Computed values

Within LDA, Ca₂Pd₂Sn₃Pb (Cm) (lattice fixed to that of Ca₂Pd₂Sn₃Ge) is found to have a density of states within about 0.2 eV of the Fermi level of 0.366 states/eV per atom.
Within r2SCAN, MnH2 (I4/mmm) (at 5 GPa) (remark: not the ground state) is found to have a computed band gap of 0.00 eV.
Within r2SCAN+rVV10, Sc2TiZnN (P4/mmm) (-4.5% uniaxial strain along [001], other dimensions held) is found to have a computed band gap of 0.00 eV.
Within HSE06, chalcopyrite magnesium silicon diphosphide (uniaxially strained by -0.5% along [100]) is found to have a computed band gap of 2.03 eV. When unstrained MgSiP2 (chalcopyrite, I-42d) is measured, the band gap is 2.03 eV (298 K, pseudodirect, E perpendicular to c, photoconductivity).